DFT results

CdCu2GeSe3S (Cm, #8) was studied in HSE (remark: doubtful: it includes the strain energy of another functional's geometry), where its ΔH_mix relative to Cu2CdGeSe4 (I-42m) and Cu2CdGeS4 (I-42m) equals 3.341 meV atom⁻¹.